Formula; Symmetry; Case; Method; Remark; Result
SrPdSn3; No. 107; r2SCAN structure; HSE06 + Boltzmann transport with a constant mean free path; not checked against measurements; "[ρ(B) − ρ(0)]/ρ(0) (orbital, B ⊥ J, mean of three axes, Bλ = 100 T nm) 2.7 %; [ρ(B) − ρ(0)]/ρ(0) (orbital, B ⊥ J, mean of three axes, Bλ = 1000 T nm) 60 %; longitudinal orbital magnetoresistance Δρ/ρ at Bℓ = 100 T nm, averaged over three axes 1.6 %; longitudinal orbital magnetoresistance Δρ/ρ at Bℓ = 1000 T nm, averaged over three axes 24 %"
Ruddlesden-Popper Sr5Ti4O13; -; (001) film clamped to the lattice of SrMoO3, space group Cmc21, the ideal Ruddlesden-Popper cell's axes a ≤ b; DFT (PBEsol); the same calculation in PBEsol on the r2SCAN+rVV10 structure missed its lab check; "electronic contribution to the permittivity along a 5.53; ε∞ (E ∥ b) 5.53; high-frequency relative permittivity parallel to the c axis 5.58"